Formula; Space group; System; Theory; Result
MgV2O5; Cmcm; at 12 GPa; r2SCAN; cell volume per atom 11.5 A^3/atom
CO₂; Pnma; -; HSE06+D3; calculated band-gap energy 8.37 eV
As₃GaIn₂; C2/m; -1% biaxial strain in the (001) plane; HSE06; density of states N(E) averaged over approximately EF ± 0.4 eV 0.253 states/eV per atom
Cd₃S₂Te; Cm; +3% biaxial strain in the (001) plane; r2SCAN; calculated Eg (direct) 0.923 eV